With DFT-r2SCAN, we obtain for Ba2Pd3 in Cmce a reflectance (450 nm) of 46 %, a reflectance (550 nm) of 45 %, a reflectance (633 nm) of 43 % and a reflectance (650 nm) of 44 %.

With r2SCAN shifted to the HSE06 gap, we obtain for cesium tetrahydroaluminate (CsAlH4) in Pnma a refractive index at long wavelengths of 1.58, an electronic permittivity of 2.51, a refractive index at 589 nm of 1.61, a birefringence at long wavelengths of 0.003, a birefringence at 589 nm of 0.003 and a Abbe number of 32.

Calculations on Ca2LaAu2 in Pmmn with DFT-r2SCAN yield a wavelength (dip in reflectance) of 720 nm and a reflectance (dip in reflectance) of 61 %.

With DFT-r2SCAN, we obtain for pyrochlore europium stannate a sizes of spin moments (with spin-orbit coupling, Eu) of 5.94 μB and a net spin moment (with spin-orbit coupling) of 11.95 μB per formula unit.

Calculations on Pt5Ag in Cmmm with DFT-r2SCAN yield an elastic constant (C44) of 89.6 GPa, an elastic constant (C55) of 94.6 GPa and an elastic constant (C66) of 66.7 GPa.

Calculations on Ag5BiF8 in I-4m2 with DFT-r2SCAN yield an electrons per atom (filled shells, Ag 4d) of 9.9, a band centre from the valence band top (filled shells, Ag 4d) of -1.40 eV, an electrons per atom (filled shells, Bi 6s) of 1.9, a band centre from the valence band top (filled shells, Bi 6s) of -8.05 eV, an electrons per atom (filled shells, Bi 6p) of 0.9 and a band centre from the valence band top (filled shells, Bi 6p) of -5.06 eV.

With DFT-r2SCAN, we obtain for La2RuPt3Al4 in P-4m2 a field gradient Vzz (La) of 2.23 ×10²¹ V/m², a field gradient's asymmetry (La) of 0.46, a quadrupole coupling size (La) of 11.1 MHz, a highest NQR line (La) of 2.33 MHz, a field gradient Vzz (Ru) of 9.04 ×10²¹ V/m² and a field gradient's asymmetry (Ru) of 0.00.

Calculations on La2Mn3Cu9As7 in P-6 with DFT-r2SCAN yield an interband ε2 (0.5 eV) of 11, an interband ε2 (0.75 eV) of 11, an interband ε2 (1 eV) of 13, an interband ε2 (1.25 eV) of 19, an interband ε2 (1.5 eV) of 22 and an interband ε2 (2 eV) of 25.

With DFT-r2SCAN, we obtain for HfCoGe2 in P4/nmm a bulk modulus of 130 GPa.

With r2SCAN+rVV10, we obtain for Ag5Au2Te4 in C2/m an interband ε2 (0.5 eV) of 20, an interband ε2 (0.75 eV) of 7.9, an interband ε2 (1 eV) of 5.2, an interband ε2 (1.25 eV) of 3.7, an interband ε2 (1.5 eV) of 4.5 and an interband ε2 (2 eV) of 6.5.

Calculations on FeNi3 in R-3m with DFT-r2SCAN yield a calculated band gap of 0.00 eV.

With r2SCAN+rVV10, we obtain for La3Te4 in I-43d a unscreened plasma energy of free electrons of 2.08 eV, a lowest plasmon of 15.01 eV, a sunlight absorbed by an opaque piece of 69 %, a daylight through a 10 nm film of 49 % and a mean interband ε2 from 800 to 2500 nm of 5.2.